Computed values

RbMgSbCl$_{6}$ (No. 149), in the unit cell of RbMgSbBr$_{6}$
functional: DFT-r2SCAN
remark: without LO-TO splitting
highest optical phonon frequency at Γ: 259 1/cm